Calculated properties

At the r²SCAN level, Hf at the [-111] Σ13 (431) symmetric tilt grain boundary in bcc Mo (Mo substitutional site, 2.3 Å off the boundary plane, 1 solute/1.01 nm²) (remark: this method missed its lab check) shows an E_seg relative to a substitutional site in bulk Mo (negative if bound) of 0.17 eV.